DFT results

Calculations on manganese incorporated on the gallium sublattice neighboring germanium incorporated on the gallium sublattice (Mn_Ga–Ge_Ga) in hexagonal gallium(III) nitride (charge +1, spin 2, about C1 symmetry, nucleus: Ga with 4 N at 1.93 to 1.97 Å, 3.18 Å from the atom with the most spin) with DD-PBE0 on HSE06 geometries yield a ⁶⁹Ga quadrupolar coupling constant CQ of 7.65 MHz and a spin-up minus spin-down electron count in the atom's Voronoi cell of 0.010 electrons.
With PBEsol on HSE06 geometries, we obtain for lithium incorporated on the gallium sublattice neighboring carbon incorporated on the oxygen sublattice (Li_Ga–C_O) in β-gallium(III) oxide (charge +1, spin 1/2, on the Ga site with 6 O at a mean 2.00 Å and the O site with 4 Ga at a mean 2.01 Å, about Cs symmetry, nucleus: Ga with 5 O at 1.91 to 2.00 Å, 3.41 Å from the atom with the most spin, mean of 2 alike) (remark: this charge is never the stable one) a ⁶⁹Ga quadrupolar coupling constant CQ of 37.1 MHz and a spin-up minus spin-down electron count in the atom's Voronoi cell of 0.005 electrons.